Simulation summary

Compound & Space group & Method & Density of states within about 0.2 eV of the Fermi energy [states/eV per atom] \\
\hline
HfTiN2 & C2/m & PBEsol & 0.394 \\